DFT results

PBEsol run on Ca3In3Sn2VO14 (P321) (remark: doubtful) finished: Im(ñ) at 589 nm = 0.381
PBEsol run on ordered Mg1.5Hg0.5Ag (P4/mmm) (remark: doubtful) finished: Im(ñ) at 589 nm = 5.047
PBEsol run on WO3 (P6322) finished: Im(ñ) at 589 nm = 0.872, index of refraction at 193 nm = 0.918; vs measured: WO3 (P21/c): refractive index 2.5 (single crystal, 298 K, mean of principal indices, modified Chaulnes method)
r²SCAN run on Ti8SiC3 (R-3m) (remark: doubtful: two programs disagree under PBEsol) finished: Im(ñ) at 589 nm = 2.709
r²SCAN run on BiSbO4 (Cmmm) (remark: doubtful: two programs disagree under PBEsol) finished: Im(ñ) at 589 nm = 0.003, index of refraction at 193 nm = 2.303, Im(ñ) at 193 nm = 1.030
r²SCAN run on In4AlP4Sb (Imm2), (001) in-plane biaxial strain of +3% (remark: doubtful) finished: Im(ñ) at 589 nm = 0.490
PBEsol run on TaMo2Si2C5 (P3m1) (remark: doubtful: two programs disagree under PBEsol) finished: Im(ñ) at 589 nm = 2.079
TASK run on In4Al2Sb3As3 (P-4m2), (001) in-plane biaxial strain of +1.2% (remark: doubtful) finished: Im(ñ) at 589 nm = 0.408
r2SCAN+D3(BJ) run on molybdenum(IV) sulfide (MoS2) (P-6m2) (remark: doubtful) finished: Im(ñ) at 589 nm = 0.637
PBEsol run on Au2CdGeS4 (Pmn21) (remark: doubtful) finished: Im(ñ) at 589 nm = 0.427
PBEsol run on AgSnTlS3 (Cmcm), (001) in-plane biaxial strain of +1.6% (remark: doubtful) finished: Im(ñ) at 589 nm = 1.553
r²SCAN run on WCoCu (I4mm) (remark: doubtful: two programs disagree under PBEsol) finished: Im(ñ) at 589 nm = 3.244, Im(ñ) at 193 nm = 2.381
PBEsol run on PdAuAg2Bi6 (P2) (remark: doubtful) finished: Im(ñ) at 589 nm = 4.538
r²SCAN run on Ru3Co2Al5 (P2/m) (remark: doubtful: two programs disagree under PBEsol) finished: Im(ñ) at 589 nm = 2.389
r²SCAN run on In6NSb5 (Pmmm) (remark: doubtful) finished: Im(ñ) at 589 nm = 5.175
r²SCAN run on platinum(IV) oxide (PtO2) (Pa-3) (remark: doubtful: two programs disagree under PBEsol) finished: Im(ñ) at 589 nm = 0.731, Im(ñ) at 193 nm = 2.260